crystal & symmetry & method & strongest infrared line [cm-1] & strongest infrared line's intensity [km/mol] & total infrared intensity [km/mol] & highest polar longitudinal frequency [cm-1] \\
\hline
In(SeO3)F & P21/m & r²SCAN & 636 & 902 & 2971 & 879 \\
AgZnNi$_{2}$F$_{8}$ & C2/m, #12 & r2SCAN+U and HSE06 & 402 & 706 & 2729 & 566 \\
K$_{2}$ReH$_{9}$ & P-62m, #189 & r²SCAN & 1884 & 1250 & 4302 & 2034 \\
Mg$_{2}$NiO$_{3}$ & C2/m, #12 & r2SCAN+U and HSE06 & 405 & 911 & 3489 & 688 \\
Ag$_{2}$BeSnS$_{4}$ & I-42m, #121 & r²SCAN & 447 & 1247 & 2677 & 557 \\
Hf2(PO4)2(SO4) & Cc & r²SCAN & 1025 & 2616 & 19491 & 1278 \\
LaMg$_{3}$P$_{3}$ & P6$_{3}$/mmc, #194 & r²SCAN & 259 & 2198 & 4711 & 441 \\
Ba$_{3}$Ge$_{2}$B$_{6}$O$_{16}$ & P-1, #2 & r²SCAN & 914 & 3295 & 22039 & 1430 \\
TiTaSbO$_{6}$ & P-1, #2 & r²SCAN & 659 & 1729 & 15600 & 897 \\
Rb$_{2}$PaF$_{7}$ & C2/c, #15 & r²SCAN & 412 & 628 & 2580 & 541 \\
Sc$_{2}$AlMoO$_{6}$ & R3, #146 & r2SCAN+U and HSE06 & 439 & 3422 & 10033 & 749 \\
NaN3 & C2/m & r²SCAN & 2189 & 1315 & 1654 & 2272 \\
GaAlF6 & R-3 & r²SCAN & 617 & 941 & 2588 & 750 \\
Ba2Ta2O7 & C2/m & r²SCAN & 725 & 2339 & 7962 & 939 \\
Ag$_{2}$Ru$_{2}$O$_{7}$ & C2/m, #12 & r2SCAN and HSE06 & 638 & 2571 & 8381 & 866 \\
Ni2W(CN)8 & I4/mcm, tetragonal & r²SCAN & 2222 & 1456 & 2659 & 2237 \\
HfS3 & Cmcm & r2SCAN+rVV10 and r2SCAN & 210 & 393 & 787 & 526 \\
rutile GeO2 & P42/mnm & r²SCAN & 311 & 933 & 2480 & 822 \\
AlGeTe & R-3m, #166 & r2SCAN+rVV10 and r2SCAN & 266 & 383 & 453 & 405 \\
PdF$_{2}$ & Pa-3, #205 & r2SCAN and HSE06 & 348 & 436 & 689 & 460 \\
Sr$_{2}$ZnN$_{2}$ & I4/mmm, #139 & r²SCAN & 662 & 1921 & 4056 & 770 \\
Rb$_{2}$NaAl$_{6}$F$_{21}$ & C2, #5 & r²SCAN & 328 & 1002 & 9181 & 795 \\
Ag2PtF6 & R-3 & r2SCAN+rVV10 and r2SCAN & 566 & 676 & 1253 & 604 \\
SrB2Se4 & Cc & r²SCAN & 537 & 266 & 1838 & 809 \\
MgZn3W4O16 & P2 & r²SCAN & 553 & 5272 & 23432 & 912 \\
YSiBO$_{5}$ & P3$_{1}$, #144 & r²SCAN & 882 & 1575 & 6922 & 1170 \\
BaAg$_{2}$SiSe$_{4}$ & I222, #23 & r2SCAN+rVV10 and r2SCAN & 402 & 413 & 1567 & 429 \\
Y$_{2}$MgCoO$_{6}$ & P2$_{1}$/c, #14 & r2SCAN+U and HSE06 & 496 & 929 & 7956 & 716 \\
ErTaO$_{4}$ & P2/c, #13 & r²SCAN & 660 & 1069 & 5745 & 833 \\
Rb$_{2}$ZnI$_{4}$ & P2$_{1}$/m, #11 & r2SCAN+rVV10 and r2SCAN & 175 & 71.4 & 370 & 198 \\
La$_{3}$BeCrS$_{7}$ & P6$_{3}$, #173 & r2SCAN and HSE06 & 164 & 1257 & 6340 & 543 \\
Ag$_{3}$ZnF$_{8}$ & Cm, #8 & r2SCAN and HSE06 & 480 & 554 & 3503 & 569 \\